[transition-state theory on r2SCAN+rVV10] a-HfO2 with 6.7 F/nm², MoOCl4 adsorbed, cell footprint 1.19 nm² (remark: not checked against measurements; one patch of a glass that a learned potential made; the slab has a lower form): Arrhenius activation energy of molecular desorption (250 °C) = 1.56 eV, log10 of the prefactor of molecular desorption in s⁻¹ (250 °C) = 17.7, log10 of the rate constant of molecular desorption in s⁻¹ (150 °C) = -0.9, log10 of the rate constant of molecular desorption in s⁻¹ (250 °C) = 2.7, log10 of the rate constant of molecular desorption in s⁻¹ (350 °C) = 5.1, log10 of the rate constant of molecular desorption in s⁻¹ (450 °C) = 6.8